[r2SCAN] MgPdCu₂ [No. 123]: Bader partial charge averaged over Mg sites = 1.59 e, Bader partial charge averaged over Pd sites = -0.97 e, Bader partial charge averaged over Cu sites = -0.31 e
[r2SCAN] Bi₁₄CrO₂₄ [No. 1]: me* (7° from [011̄]) = 28 m0, electron effective mass at 19° from the b axis = 40 m0
[r2SCAN] La₃RhIrPtSn₃ [No. 174]: shear modulus μ = 44.9 GPa, Young's modulus E = 118 GPa, lateral contraction ratio ν = 0.31, density = 9.98 g cm⁻³, bulk modulus of elasticity = 104 GPa, universal anisotropy = 0.07
[r²SCAN+U] SrZnVF₆ [No. 149]: energy offset ΔE to the next same-spin valence band = 0.00 eV
[r2SCAN] Sr₃Ga₂Al₄ [No. 12]: elastic modulus c44 = 41.2 GPa, elastic modulus c55 = 22.2 GPa, elastic modulus c66 = 42.9 GPa, elastic modulus c15 = 3.2 GPa, elastic modulus c25 = -4.3 GPa, elastic modulus c35 = -12.0 GPa
[r²SCAN+rVV10] C4H16Fe3N4Se4 [C2/c]: magnetic moment per atom = 0.00 μ_B/atom
[r²SCAN+rVV10] Rb8Br5Cl3 [R-3m]: density-of-states mass of conduction electrons = 0.40 m0, effective density of states in the conduction band at 300 K = 6.3e+18 cm^-3, energy separation between the two lowest conduction bands = 1.01 eV, hole effective mass = 6.7 m0, hole density-of-states effective mass = 7.9 m0, NV (300 K) = 5.6e+20 cm^-3
[r2SCAN] PdAg₃Au₂ [No. 191]: interband imaginary permittivity ε″ at 3 eV = 7.3, interband imaginary permittivity ε″ at 5 eV = 4.1
[r2SCAN] SrMg₄Ge₃ [No. 123]: bulk elastic modulus = 54 GPa
[r2SCAN] FeIr₅ [No. 38]: electronic DOS at the Fermi energy = 0.92 per eV per atom
[r2SCAN] Ca₂ScHfP₄ [No. 10]: Fermi-level DOS projected onto Ca 3d orbitals (per eV per Ca atom) = 0.13, Fermi-level DOS projected onto Sc 3d orbitals (per eV per Sc atom) = 0.14, Fermi-level DOS projected onto Hf 5d orbitals (per eV per Hf atom) = 0.13, Fermi-level DOS projected onto P 3p orbitals (per eV per P atom) = 0.43
[r2SCAN] AgCrHfS₄ [No. 3]: me* at 15° from a = 0.90 m0, electron effective mass along b = 1.1 m0, effective mass of electrons at an angle of 15° to the normal of the ab plane = 2.2 m0